DFT results

bare α-quartz SiO2(0001) surface, dangling bonds closed by siloxane bridges, gain peak (mostly the antisymmetric deformation of CH3 bonded to N; the lower in wavenumber of 2 such) in the infrared difference spectrum (after less before, reacting groups only, field normal to the surface, 20 cm-1 line width) of the step SiMe3(NMe2) → SiMe3* + NMe2*, 1.4 nm² per periodic cell by r2SCAN+rVV10 (remark: such values missed their lab check in r2SCAN+rVV10; the product may have lower forms) → harmonic vibrational frequency 1495 1/cm
α-Al2O3 [R-3c], interstitial Mo, charge +1, spin 1/2, about Ci symmetry, nucleus: Al with 6 O at 1.83 to 2.00 Å, 2.85 Å from the atom with the most spin, mean of 2 alike by HSE06 hybrid DFT (remark: the sign means little, as η is near 1) → aluminum-27 nuclear quadrupole coupling eQV_zz/h -2.36 MHz, nuclear quadrupole coupling asymmetry η 0.92
monoclinic HfO2 [P21/c], In on Hf's site next to Sn on Hf's site, charge 0, spin 1/2, about C1 symmetry, nucleus: Hf with 7 O at 2.04 to 2.22 Å, 2.22 Å from the atom with the most spin by DD-PBE0 on HSE06 geometries (remark: a lower, rearranged state exists) → site spin magnetisation (Voronoi-cell integration) -0.012 electrons
amorphous 1:4:1 indium-gallium-zinc oxide, O vacancy holding one H (charge 0; as H on metal; the missing O was bonded to 1 In and 2 Ga; nearest metals Ga at 1.7 Å, Ga at 2.1 Å, In at 3.0 Å, Ga at 3.2 Å and Ga at 3.3 Å) by HSE06 on r2SCAN geometries (remark: not checked against measurements; a learned potential made the glass; it may ionize in a larger cell; this form is never the stable one in HSE06) → square root of the second central moment of the full EPR spectrum due to In, Ga and H hyperfine interactions 787.3 mT, standard deviation of the complete electron paramagnetic resonance line shape from hyperfine coupling to all indium, gallium and hydrogen nuclei but the single largest contributor 16.1 mT, unpaired-spin participation ratio relative to the cell size (about 170 atoms) 0.022
oxygen vacancy near the a-La2O3/a-HfO2 interface, a-HfO2 side, 2.3 Å from interface 1, site with 3 Hf nearest neighbors by HSE06 hybrid DFT (remark: one site in one model) → total spin magnetic moment (q = 0) 0.00 μ_B, smallest Hf-Hf interatomic distance across the vacant site (charge state 0) 3.22 Å
the reaction SiH2Cl2* → SiHCl2* + H* on Si-terminated MnP-type RhSi(011) (axes b < a < c) precovered with 4.4 PF3 per nm², 1.58 nm² cell by optB88-vdW//rev-vdW-DF2 (remark: the same calculation in rev-vdW-DF2 missed its lab check on clean surfaces' barriers) → reaction barrier measured from the adsorbed reactant 0.52 eV, reverse activation energy relative to the separately adsorbed products 0.49 eV, ETS − E(gas-phase reactant) 0.06 eV
bare monoclinic ZrO2(001), etch step *ZrCl2 + HCl(g) → *ZrCl2-Cl + H (on 1 O), where Cl is shared with Zr (HCl splitting its H-Cl bond; once the site has reacted with 2 HCl), 1.07 nm² cell by rev-vdW-DF2//r2SCAN+rVV10 (remark: not checked against measurements; the surface is metastable, as it has a lower form) → ΔE (separated reactants → product) -1.19 eV, ΔE of the same dissociation, separated reactants to lowest-energy product found, bonding not necessarily as in the equation -1.21 eV
H2O(ads) → OH(ads) + H(ads) on Ru(0001) at a C2H5 precoverage of 5.9 nm⁻², slab cell with a surface area of 1.02 nm² by r2SCAN+rVV10//rev-vdW-DF2 (remark: not checked against measurements) → reaction energy at infinite separation of the adsorbed species -0.58 eV
atomic N adsorbed on AlN(10-10), with one OH on each top Al and one H on each top N, coverage of 1.08 nm⁻² by RPBE-D3//r2SCAN+rVV10 (remark: not checked against measurements; the surface is metastable, as it has a lower form; a bond of the surface opens) → energy of adsorption, negative when adsorption is favorable -1.88 eV, binding energy relative to ½ N2 (negative = more stable than ½ N2) 3.17 eV
zincblende GaAs [F-43m, no. 216], pair made of oxygen on the arsenic site and antisite gallium on the arsenic sublattice, charge 0, spin 1/2, about C1 symmetry, nucleus: Ga with 1 Ga at 2.37 Å and 3 As at 2.46 to 2.48 Å, 2.37 Å from the atom with the most spin by DD-PBE0 on HSE06 geometries → site spin magnetisation (Voronoi-cell integration) 0.003 electrons
CH3CH2I(ads) → CH3CHI(ads) + H(ads) on Ir(111) at a PF3 precoverage of 2.9 nm⁻², slab cell with a surface area of 1.03 nm² by optB88-vdW//rev-vdW-DF2 (remark: the same calculation in rev-vdW-DF2 missed its lab check on clean surfaces' barriers; further bonds break past the saddle) → reaction barrier measured from the adsorbed reactant 1.10 eV, difference in gas-referenced transition-state energy between the covered and clean surfaces (covered − clean) 0.06 eV
interstitial Ga in amorphous LaAlO3, averaged over the lowest-energy site in each cell by PBEsol on r2SCAN geometries (remark: not checked against measurements; a learned potential made the glass; charge or spin leaves the guest in some cells) → E(+1/0) - E_VBM 3.29 eV
a 3-atom Re cluster on bare β-Mo2N(001), lowest form found, unreacted with the surface by RPBE (remark: the same calculation in r2SCAN+rVV10 missed its lab check; rests on an intact structure that is metastable against reacting with the surface) → binding energy per atom relative to isolated adatoms (positive = bound) 0.63 eV, ΔE per atom relative to bulk metal 2.13 eV, binding energy per atom relative to free atoms (positive = bound) 4.92 eV
amorphous HfSiO4, reaction Si-O + NH3 → Si-NH2 + H-O of one molecule with one Si-O bond, at one 1.62 Å bond picked as typical, with the attacked Si bonded to 4 O, and the leaving O to 2 Si at an angle of 138° to the bond by PBE0-D3(BJ) on r2SCAN+rVV10 geometries (remark: a learned potential made the glass) → theoretical Eg(Γ) before the molecule arrives 6.57 eV, theoretical Eg(Γ) of the cell in the reactant complex 6.59 eV, theoretical Γ-point band gap of the cell at the transition state 5.92 eV, theoretical Eg (supercell, Γ, product state) 6.88 eV
BaO:Ca (rock salt, 2 Ca_Ba in 16 f.u.), one quasi-random cell, stress-free, space group Fmm2, pseudocubic axes a ≤ b ≤ c, single domain at 0 K and fixed strain by DFT-LDA (remark: the same calculation in r2SCAN+rVV10 missed its lab check; a very soft mode makes the permittivity uncertain along one axis; functionals disagree on whether it's polar; the cell is polar, so this may be a frozen ferroelectric's response) → ⟨εs⟩ 133, εa(0) 181, total (electronic + ionic) dielectric constant along b 181, c-axis static dielectric constant 35.9
amorphous 1:3:2 indium-gallium-zinc oxide, hydroxyl's O at interstitial H (charge -1; with two electrons trapped on metals) by r2SCAN meta-GGA (remark: such values missed their lab check; a learned potential made the glass; some sites may ionize in a larger cell; some sites include a lasting rearrangement of the glass; most sites are probably less stable than at charge +1) → mean absolute nuclear quadrupole coupling constant C_Q of oxygen-17 across 33 sites 5.90 MHz, ¹⁷O C_Q magnitude (min of 33 sites) 2.14 MHz, highest absolute value of C_Q(¹⁷O) across 33 sites 7.73 MHz, standard deviation (1σ) of the magnitude of the ¹⁷O quadrupolar coupling constant C_Q over 33 sites 1.13 MHz, average absolute ¹⁷O quadrupole coupling constant C_Q for the 8 sites where O is bonded to 1 Ga and 1 Zn 6.45 MHz, mean absolute value of C_Q(O-17) over the 7 sites bonded to 1 In, 1 Ga plus 1 Zn 5.49 MHz
amorphous In-Zn oxide (In:Zn = 1:5), Zn atom (with a share of the trapped electrons; neighbours O at 1.95, 1.95 and 2.07 Å; nearest metal In at 2.68 Å; 1.95 Å from the defect) at an O vacancy (charge 0; the missing O was bonded to 2 In and 2 Zn; nearest metals In at 1.2 Å, Zn at 2.0 Å, In at 2.5 Å, Zn at 2.7 Å and Zn at 3.6 Å) by HSE06 ΔSCF on r2SCAN geometries (remark: not checked against measurements; a learned potential made the glass) → Zn 2p XPS binding energy shift vs. the mean over Zn atoms in the defect-free film -0.06 eV
amorphous InGaZnO4 with a low mass density of 5.24 g cm⁻³, Ga atom (bonded to 4 O; 3.33 Å from the defect) at an O vacancy with one H 2.3 Å away (charge +1; as H on metal; the missing O was bonded to 1 In, 1 Ga and 1 Zn; the metals nearest to the vacant site are In at 2.1 Å, Zn at 2.4 Å, Ga at 3.3 Å, In at 3.5 Å and Zn at 3.7 Å) by r2SCAN meta-GGA (remark: not checked against measurements; a learned potential made the glass; includes a lasting rearrangement of the glass; without the cell's charged background, about 0.2 eV higher per unit of positive charge; with the core hole its sign may differ) → initial-state Ga 1s core-level binding energy shift relative to the Ga average in the defect-free film 0.63 eV, Ga 1s binding energy shift without final-state effects, relative to the same atom in the absence of the defect 0.34 eV
amorphous ternary oxide containing gallium and zinc in a mole ratio of 1 to 5, Ga atom (bonded to 4 O; 2.79 Å from the defect) at an O vacancy holding two H (charge 0; as two H on metals; the missing O was bonded to 2 Ga and 1 Zn; nearest metals Ga at 1.8 Å, Zn at 2.0 Å, Ga at 2.8 Å, Zn at 3.2 Å and Zn at 3.3 Å) by r2SCAN meta-GGA (remark: such values missed their lab check; a learned potential made the glass; includes a lasting rearrangement of the glass) → ⁷¹Ga quadrupole coupling constant (C_Q) 21.6 MHz, asymmetry parameter of the nuclear quadrupole interaction 0.28
diffusion of the pair of substitutional P and a vacancy on Ni sites along the coincidence interface of NiAl(110) with Si-terminated 3C-SiC(111), matched at 10:14 surface cells, rotated by 10.9°, SiC strained by 1.4% and -0.6% by r2SCAN meta-GGA (remark: this method missed its lab check; an idealized interface) → barrier height for diffusive migration along [001] 3.20 eV
β-ZrF4 (100) facet, ligand transfer F* + GaCl3 → Cl* + GaFCl2, which hands Cl to a top Zr atom (originally bonded to 6 F), 1.54 nm² slab cell by RPBE//r2SCAN+rVV10 (remark: not checked against measurements) → adsorption energy E_ads prior to reaction, with negative values for exothermic adsorption 0.12 eV, reaction energy from the separated reactants to the separated products 0.72 eV, ΔE_rxn (separated reactants → adsorbed products, before desorption) 0.56 eV, product desorption energy 0.16 eV
Zr in place of Zn at the 180° domain wall on (21-30) in wurtzite ZnO, an IDB* with a kink every 2½ cells, whose step moves those kinks, charge +2, one defect per 89 Å² of wall by r2SCAN+rVV10 (remark: not checked against measurements; uncorrected for its images' field, which can attract the wall) → easier-direction activation barrier for a domain-wall step across the defect 0.076 eV, Ea for the wall step through the defect, harder direction 0.078 eV, overall energy barrier for the domain wall to pass the defect, easier direction 0.757 eV, Ea for domain-wall motion past the defect (overall, hard direction) 0.760 eV
reaction Mo(PhMe)2* → Mo(cyclo[C(CH2)CHCHCHCHCH])(PhMe)* + H* on Mo(110) precovered with 9.1 CO per nm², slab cell with a surface area of 1.75 nm² by rev-vdW-DF2 → dTS(C-H), breaking bond 1.53 Å, rigid-slab imaginary frequency at the first-order saddle point, given as a positive number 902 1/cm, Bader charge on the adsorbate in the transition state (net) -0.16 e, zero-point energy correction to the forward activation energy -0.14 eV
amorphous ternary oxide containing indium and gallium in a mole ratio of 1 to 2, In atom (bonded to 5 O; 3.61 Å from the defect) at an O vacancy holding one H (charge +1; as H on metal; the missing O was bonded to 2 Ga; nearest metals Ga at 1.8 Å, Ga at 2.0 Å, Ga at 2.7 Å, In at 3.3 Å and In at 3.6 Å) by LAK on r2SCAN geometries (remark: such values missed their lab check, which had only other elements; a learned potential made the glass) → ¹¹⁵In quadrupolar coupling constant C_Q -236 MHz